formula  case  theory  remark  E_a relative to separately adsorbed reactants [eV]
reaction Ru(CH2CHCHCH2)(PhEt)* + O* → Ru(CH2CHCHCH)(PhEt)* + OH* on Ru(0001)  PhEt: ethylbenzene  optB88-vdW//rev-vdW-DF2  the same calculation in rev-vdW-DF2 missed its lab check  1.70